Calculated properties

| Formula | Space group | System | expt. | Theory | Remark | Calculated band gap [eV] |
|---|---|---|---|---|---|---|
| monoclinic K₄CuAgSbBi | Cm, monoclinic | uniaxial strain ε = +1.5% along [001] | - | ωB97X | - | 5.25 |
| Cr4Mo | R-3m | - | - | HSE | - | 0.00 |
| LiAg2MoO3F3 | R3 | on the lattice of Na2LiMoO3F3 | - | PBEsol+DMFT | - | 1.63 |
| tetragonal USnO₄ | I4₁/amd, tetragonal | - | - | HSE | - | 1.11 |
| 2H-tungsten diselenide | - | +3.38% [112̄0]/[11̄00] shear strain | unstrained WSe2 (2H, P63/mmc): band gap = 1.2 eV (bulk, indirect) | LDA | - | 0.95 |
| triclinic C₄H₄N₂O₃ | P1̄, triclinic | P = 6 GPa | - | MGGAC | - | 2.80 |
| hexagonal barium ruthenate | P6₃mc, hexagonal | (101̄0) plane strained biaxially by -1.5% | - | SOGGA | - | 0.00 |
| orthorhombic AuS₂Cl | C222₁, orthorhombic | uniaxial strain ε = +1% along [100] | - | TASK | - | 1.46 |
| LaSn2BiO6 | R-3 | - | - | HSE06@PBE | doubtful: the k-points may have missed a band edge, or a crossing of bands | 2.19 |
| tetragonal WIr₄Ag₃ | I4/mmm, tetragonal | - | - | HSE | - | 0.00 |
| tetragonal La₂CoGa₁₀ | I4/mmm, tetragonal | - | - | GGA-PBEsol | - | 0.00 |
| Ni2AuZn | P4/mmm | at 7.5 GPa | - | LDA | - | 0.00 |
| Cd2Pb4I11Br | Pm | on the lattice of Sr2Pb4I11Br | - | rVV10 | - | 1.61 |
| Ba2FePbO6 | Fm-3m | at 3 GPa | - | PBEsol+U | not the ground state | 0.00 |
| trigonal Hf₂Nb₃MoC₄ | P3m1, trigonal | - | - | HSE | - | 0.00 |
| Hf2NbSe3Te3 | P3m1 | -2% biaxial strain in the (0001) plane | - | LAK | - | 0.00 |
| orthorhombic MoPtGa | Cmmm, orthorhombic | - | - | HSE | doubtful: it relaxed to a cell whose proportions differ from the given one's by over 8% | 0.00 |
| monoclinic Al₂TeSe₄ | C2/m, monoclinic | in the Ga₂TeSe₄ lattice | - | DD-RSH-CAM | - | 2.33 |
| Pb2Zn3S5 | R3m | - | - | HSE | - | 1.45 |
| monoclinic C₃H₃BrN₂O₃ | P2₁/m, monoclinic | (100) plane strained biaxially by -0.5% | - | HSE06+D3 | - | 4.30 |
| orthorhombic ordered PbSe₀.₅S₁.₅ | Pmc2₁, orthorhombic | - | - | HSE | - | 0.50 |
| trigonal Ge₃SSe₃Te₂ | P3m1, trigonal | - | - | N12-SX | - | 0.00 |
| pyrite-type lead(IV) oxide | - | (001) plane strained biaxially by +1% | unstrained PbO2 (β, P42/mnm): optical gap = 1.7 eV | mBEEF | - | 0.00 |
| monoclinic C₁₂H₆N₂O₂S₂ | P2₁/c, monoclinic | P = 6 GPa | - | GW (G0W0@r2SCAN) | - | 1.93 |